Simulation summary

r2SCAN+rVV10 gives Ca₂PbBr₆ (#12) a hole eff. mass (directional harmonic avg.) of 1.488 m0.
MS1 gives Al₂PtPd (#123) (with the lattice vectors of Mg₂PtPd) a mean density of states in a window of roughly ±0.2 eV centred on E_F of 0.415 states/eV per atom and an avg. Fermi velocity v_F of 6.675 10⁵ m/s.
MS2 gives ordered Sr₀.₅Ca₀.₅O₂ (#13) a hole eff. mass (directional harmonic avg.) of 1.567 m0.
HSE06+D3(BJ) gives AgAuS₂ (#12) a G_H of 16.43 GPa, a polycrystalline Young's modulus (Hill) of 44.05 GPa, a VRH Poisson's ratio of 0.341, a longitudinal sound speed in the polycrystalline material of 2.956 km/s, an aggregate shear-wave velocity V_S of 1.454 km/s and a θ_D from the mean sound velocity of 179.9 K.
DFT-r2SCAN predicts that SrScCuTe₃ (#11) has an E_form of -1.31 eV/atom.
DFT-HSE06 gives HfNbC₂ (#59) a mean density of states in a window of roughly ±0.2 eV centred on E_F of 0.242 states/eV per atom.
DFT-HSE06 gives SrPbLaTaO₆ (#8) a calculated bandgap of 4.32 eV.
DD-r2SCANH gives cristobalite-type AlPO4 (I-4) a calculated E_g (direct) of 10.65 eV.
PET-OMat-S (machine-learned potential) gives ScHf₄Ti (#38) (under biaxial strain of +2.4% in the (100) plane) an E_strained − E_unstrained of 15.48 meV per atom and an average in-plane stress (σ_xx + σ_yy)/2 (tensile > 0) of 4.516 GPa.
DFT-PBEsol gives LaY₂Ga (#123) an orientation-averaged ρλ product of 14.30 10⁻¹⁶ Ω m², an in-plane ρ_0 × λ (⊥ c) of 13.25 10⁻¹⁶ Ω m², a c-axis resistivity scaling figure of merit (ρ_0λ) of 17.00 10⁻¹⁶ Ω m², a VRH Poisson's ratio of 0.224, a longitudinal sound speed in the polycrystalline material of 3.730 km/s and an aggregate shear-wave velocity V_S of 2.225 km/s.
DFT-PBEsol predicts that ordered Sn₀.₃₇₅Si₀.₁₂₅Ge₀.₅ (#8) (at 1.5 GPa) has a lowest Γ-point phonon frequency excluding acoustic modes (imaginary reported as negative) of 26.08 1/cm.
DFT-r2SCAN gives CsKLiSb (R3m) a CBM effective mass of 0.19 m0.
r2SCAN-L gives Mg₆ZnSe₃Te₄ (#160) a hole eff. mass (directional harmonic avg.) of 0.528 m0.
DFT-PBEsol gives Zr₂CoNi (#11) a lowest Γ-point phonon frequency excluding acoustic modes (imaginary reported as negative) of 91.93 1/cm.
DFT-HSE06 gives Cs₂TiSe₃ (#63) (remark: without LO-TO splitting) a highest-frequency Γ mode without LO–TO splitting of 360 1/cm.
DFT (LDA) predicts that Hf₃S₃Se₂Te (#156) has a cell volume per atom of 22.6 Å3/atom.
r2SCAN+D4 predicts that CaBeSi₂N₄ (#82) has a CBM effective mass of 0.79 m0.
DFT-PBEsol gives ZrNiSi₂ (#129) (with the lattice vectors of TiNiSi₂) a mean density of states in a window of roughly ±0.2 eV centred on E_F of 0.565 states/eV per atom.
DFT-HSE06 gives Ag₃In₃TeSe₅ (#8) a cell volume per atom of 23.6 Å3/atom.
HSE12 predicts that LaFe₂Ge₂ (#139) (remark: without LO-TO splitting) has a highest-frequency Γ mode without LO–TO splitting of 342 1/cm.
DFT (LDA) gives Hg₂SnPbP₄ (#82) a cell volume per atom of 25.3 Å3/atom.
DFT (LDA) gives LuScS₂BrCl (#25) (remark: without LO-TO splitting) a highest-frequency Γ mode without LO–TO splitting of 341 1/cm.
LAK predicts that YSc₄GaN₆ (#47) has a hole eff. mass (directional harmonic avg.) of 0.390 m0.
PET-OMAD-S+D3(BJ) (machine-learned potential) predicts that BiSbTe₃ (#10) has a lowest Γ-point phonon frequency excluding acoustic modes (imaginary reported as negative) of 41.02 1/cm.
PET-OMat-S+D3(BJ) (machine-learned potential) gives InAl₂Te₃ (#12) a cell volume per atom of 31.8 Å3/atom.
DFT-HSE06 predicts that Pb₂TeSe₄S₂ (#5) has a calculated bandgap of 0.00 eV.
r2SCAN+rVV10 gives In2GaF5 (I4mm) (-1% uniaxial strain along [110]) a lowest Γ-point phonon frequency excluding acoustic modes (imaginary reported as negative) of 51.42 1/cm.
r2SCAN+SOC gives Ta2VFe3 (R-3m) (remark: doubtful) a magnetization M of 0.92 μB/atom.
DFT-PBEsol predicts that Zr₂GaC MAX phase has an intrinsic resistivity at 300 K of 24.9 μΩ·cm.
DFT-PBEsol gives cobalt zirconium hexafluoride (CoZrF₆) (#148) (remark: doubtful: the run may have ended in a false, metastable or unconverged electronic or spin state) a mean density of states in a window of roughly ±0.2 eV centred on E_F of 0.933 states/eV per atom and a spin polarization around the Fermi energy of -100 %.
DFT-r2SCAN gives Cu₅Ag (#187) an E_form of 0.10 eV/atom.
SevenNet-0 (machine-learned potential) gives VZn₃ (#221) an E_form of -0.04 eV/atom.